transition-state theory on r2SCAN+rVV10 (no better than guessing on published processes) predicts that the initial uptake of HfCl4 after the inhibitor butylphosphonic acid (100 Pa; a full layer wherever it stays) on clean (110) surface of molybdenum in comparison with amorphous SiO2 bearing 4.1 OH per square nanometer (precursor at 10 Pa) (remark: this method missed its lab check on sticking probabilities; first steps on ideal surfaces, not a film's selectivity; one patch of a glass that a learned potential made; the limits are for a further step that takes 1 s or no time; the slab has a lower form; this approach missed its lab check on selectivity; uptake on Mo(110) is rough; uptake on SiO2 may be too high) has a lower bound on log10(r_uptake on Mo(110) / r_uptake on SiO2) at 250 °C of -16.5, a lower bound on log10(r_uptake on Mo(110) / r_uptake on SiO2) at 350 °C of -16.6, an upper end of the range of log10(rate on Mo(110) / rate on SiO2) for uptake at 250 °C of -15.5 and an upper end of the range of log10(rate on Mo(110) / rate on SiO2) for uptake at 350 °C of -13.6.